With rev-vdW-DF2, we obtain for monoclinic ZnAuCsTeSe (C2/m) an energy of mixing from CsAuZnSe2 and CsAuZnTe2 in the Cmme structure of 7.938 meV/atom.